First-principles data

HSEsol run on Ge5Pb3S3Se5, 2D slab, lattice parameters set to Sn3Ge5S3Se5 values (remark: doubtful) finished: IP = 5.36 eV
LDA run on HfSe2, 2D slab, +1.6% in-plane biaxial strain finished: IP = 5.74 eV
PBE+D3 run on BiClTe, 2D slab, uniaxial ε = -1.6% along the shortest lattice translation (remark: doubtful) finished: IP = 5.91 eV
PBEsol run on Ge2S5SbSc, 2D slab, +1% in-plane biaxial strain (remark: doubtful) finished: IP = 6.59 eV
HSE06@PBE run on InTe, sheet, on the lattice of InSe finished: IP = 5.12 eV
PBEsol run on ordered PtS0.5Se1.5, 2D slab (remark: doubtful) finished: IP = 5.70 eV
PBEsol run on Ti2S3Se, sheet finished: IP = 6.23 eV
rVV10 run on GeSb2Se2Te2, 2D slab, uniaxial strain εyy = +1%, y in-plane and ⊥ shortest lattice vector (remark: doubtful) finished: IP = 4.56 eV